At the ωB97M-V//ωB97X-D3(BJ) level, the gas-phase dissociative electron attachment e⁻ + As(SMe)3 → As(SMe)2⁻ + SMe (remark: not checked against measurements) shows a thermochemical threshold Eth(0 K) of 0.67 eV.